DFT results

compound; symmetry; case; functional; specific surface energy [J m⁻²]
orthorhombic LaAu₂(110) slab; Imma, #74; 3.9 Å thick film; r2SCAN meta-GGA; 1.0